Calculated properties

P4/mbm V3B2(100) on P-62m Pd2Si(10-10)
functional: r²SCAN+rVV10
work of separation: 4.36 J m-2
shortest interatomic distance across the interface: 2.06 Å
ΔΦ (V3B2 relative to Pd2Si): -1.09 eV

AlSb(001) with a C49-TiSi2 overlayer
functional: r²SCAN with HSE06 band edges
remark: this method failed a lab check: a barrier's change between two contacts on one III–V crystal; this method failed a lab check: a barrier's change between two nitrides or other such compounds on Si or Ge
ΦBn: 0.89 eV
ΦBp: 0.69 eV

Fm-3m Pd(100) on Ia-3 Sc2O3(110)
functional: r²SCAN+rVV10
shortest interatomic distance across the interface: 2.08 Å
interface dipole: 1.46 eV

Pb0.5Sr0.5HfO3–BaTiO3 heterointerface, pseudomorphic on Pb0.5Sr0.5HfO3(001)
functional: a dielectric-dependent hybrid + SOC
remark: this method failed a lab check: barrier for electrons
CBO (BaTiO3 relative to Pb0.5Sr0.5HfO3): -1.545 eV